DFT results

Fe3Ni6S8 (space group R3m) was studied in r2SCAN meta-GGA, where its shear modulus μ equals 35 GPa and its modulus of elasticity equals 93 GPa. Within r2SCAN meta-GGA, Ti4CN3 (space group R-3m) is found to have a degree of current spin polarization (negative when minority-spin dominated) of 0.00 %, a minimum plasma frequency over all directions of 5.52 eV, a maximum directional plasma frequency ω_p,max of 6.44 eV, a resistivity × mean free path (ρλ) of 8.5 10⁻¹⁶ Ω m², a best-axis resistivity scaling figure of merit ρ_0 × λ of 7.9 10⁻¹⁶ Ω m² and a ρ × λ (worst-case axis) of 10.2 10⁻¹⁶ Ω m².